Formula	Symmetry	Case	Method	Remark	Result
TiZrHfN3	P3m1	Mo(Ti), +3% biaxial strain in the (0001) plane, 1/4 doping	SevenNet-l3i5 (machine-learned potential)	-	energy of substitution 3.18 eV
LaTe	-	(001) film, about 10 Å thick	PBEsol	-	E_vac − EF 2.61 eV
HfSn4S7Se3	P1	P substituting for Se (site 1 of 3), 1 in 6	PBE+D3(BJ)	-	lattice parameter a 3.688 Å; b-axis length 8.657 Å; c-axis length 11.47 Å; doped-site bond distance d_avg, averaged over the 3 nearest neighbours 2.611 Å; ΔV_atom/V_atom -1.641 %
NbTaN	P31m	C(N) (site 1 of 2), 1 out of 9	r2SCAN	-	energy of substitution 1.01 eV
CdSb	Pbca	(010) surface plane, 12.2 Å thick film	LDA	-	average nearest-neighbor distance 2.762 Å; film thickness (nucleus to nucleus) 10.13 Å; separation of the closest pair of atoms 2.730 Å
GeSi2	C2/m	(001) surface, 22.5 Å film, hydrogen-capped	PBE	-	centre-to-centre vertical distance between the film's highest and lowest atoms other than hydrogen 21.57 Å; shortest distance between non-H atoms 2.357 Å
TiGeO4	Cmmm	(010) surface plane, 12.9 Å thick film	PBEsol	-	E_surf 0.93 J m-2
Mg3CaSe4	Pm-3m	-	SevenNet-0 (machine-learned potential)	-	bulk modulus 65 GPa
AlGa7N8	Cm	P(N) (site 2 of 6), 1 out of 24	r2SCAN+D3(BJ)	-	calculated largest gap near EF 2.379 eV; calculated E_LUMO − E_HOMO 2.379 eV
ZnScInO4	R3m	neutral Va(Zn), 28-site supercell	r2SCAN	-	average outward displacement of the defect's nearest neighbors 0.265 Å; largest atomic shift in the host crystal 0.334 Å
cotunnite-type CaH2	Pnma	(010) surface, 7.1 Å film	PET-OMAD-S (machine-learned potential)	-	E_surf 0.75 J m-2
corundum-type Ti2O3	R-3c	(0001) surface plane, 4.7 Å thick film	LDA	doubtful: it includes the strain energy of another functional's geometry	E_surf 1.45 J m-2
diamond-cubic Ge	Fd-3m	(110) surface, 14.3 Å film, hydrogen-capped	r2SCAN	-	VBM depth below vacuum 4.37 eV
PbBaSO6	F-43m	(110) surface plane, 5.9 Å thick film	r2SCAN	doubtful: the cells may differ in a second way, such as a distortion that only some of them made, so their differences needn't come from the stated change	E_vac − EF 4.20 eV
In2SeS	R3m	two-dimensional crystal, number of layers: 3	PBE+D3(BJ)	doubtful	VBM depth below vacuum 5.93 eV
Rh2Bi	Fm-3m	Pb substituting for Bi, 1 in 8	rev-vdW-DF2	doubtful: it includes the strain energy of another functional's geometry	energy of substitution 0.53 eV
TiHfS2Se2	P2/m	two-dimensional crystal, 1-layer slab	PBEsol	doubtful: it includes the strain energy of another functional's geometry	formation energy -1.33 eV per atom
CuIn2	C2/m	(010) surface, 8.6 Å film	PBEsol	-	average nearest-neighbor distance 2.601 Å; film thickness (nucleus to nucleus) 6.765 Å; separation of the closest pair of atoms 2.527 Å
scheelite-type CaMoO4	I41/a	(001) surface, 5.8 Å film	PBEsol	-	VBM depth below vacuum 7.47 eV
MnCoPdNi	Pmm2	(110) surface, 6.5 Å film	PBE	-	magnetic moment 1.66 μ_B/atom
Ge2PBr	Pmn21	sheet, 2 layers	rSCAN	-	VBM depth below vacuum 5.74 eV
V2CdO6	C2/m	(010) surface plane, 5.4 Å thick film	r2SCAN	-	E_surf 0.48 J m-2
cubic AlLiK2F6	-	-	PBE0@PBE	-	calculated energy band gap 10.49 eV
MoSnS2Se2	Cm	-	r2SCAN	-	density of states within about 0.2 eV of the Fermi energy 0.335 states/eV per atom